Computed values

Within PET-MAD-S 1.6 (machine-learned potential), WMo5N3 (No. 156) (+2% equibiaxial strain in (0001)) is found to have an average volume per atom of 12.2 Å³/atom.
Within r²SCANh, Ca4TiN4 (P-1) is found to have a calculated minimum direct band gap of 2.628 eV.
Within MACE-MPA-0 (machine-learned potential), NiAg8 (No. 139) is found to have a bulk modulus K of 88 GPa.
Within r2SCAN, LiAcFeH6 (No. 156) (under uniaxial strain of -0.5% in the [0001] direction) is found to have an electron band mass of 0.96 m0.
Within v2-sregTM, ZrTaV2GeSi (Pm) is found to have a D(E) averaged from about 0.4 eV below to about 0.4 eV above EF of 0.481 states/eV per atom.
Within HSE06, TaVO5 (No. 26) (+1.5% equibiaxial strain in (001)) is found to have a calculated band gap of 2.88 eV.
Within PBEsol, TiVCSi (No. 164) (under uniaxial strain of -1.6% in the [0001] direction) is found to have an average volume per atom of 11.7 Å³/atom.
Within r2SCAN, FeHf2Si2 (No. 71) is found to have a heat of formation of -0.70 eV atom⁻¹.
Within MACE-MPA-0 (machine-learned potential), Hf2Ge (No. 140) (+3% [110] uniaxial strain, lateral dimensions fixed) is found to have an energy relative to the unstrained structure of 12.95 meV per atom and a uniaxial tensile stress (negative in compression) of 6.914 GPa.
Within HSE06+BSE, Tl2LiAlH6 (No. 225) is found to have a median ħω of optical transitions of 4.481 eV.
Within optB86b-vdW, Mo2CrRuN4 (No. 156) (P3m1-ordered, unlike-pair fraction 9%) is found to have a D(E) averaged from about 0.4 eV below to about 0.4 eV above EF of 0.654 states/eV per atom.
C28H26N4S4 (No. 2) (under an applied pressure of 3 GPa) was studied in PBEsol+D3(BJ), where its calculated minimum direct band gap equals 0.781 eV.
Au5Al (No. 123) was studied in PBEsol, where its heat of formation equals -0.16 eV atom⁻¹.
Within MACE-MPA-0 (machine-learned potential), In8N3As4Sb (P3m1) is found to have a stiffness matrix element C44 of 15.29 GPa, a νH of 0.366, an empirical-model Hv of 2.713 GPa, a polycrystalline longitudinal elastic wave velocity vl of 3.810 km/s, a transverse sound velocity vt of the polycrystalline aggregate of 1.753 km/s and an elastic-constant Debye temperature TD of 202.4 K.
V3RhGaTe8 (No. 160) was studied in PBEsol, where its heat of formation equals -0.34 eV atom⁻¹.
TaRh (No. 51) was studied in PET-OMAD-S (machine-learned potential), where its average volume per atom equals 15.4 Å³/atom.